1. NbPtGe [Pnma]: r²SCAN Ge 4p orbital occupancy per atom 2.9, Ge 4p-band center vs. E_F (occupied states) -4.71 eV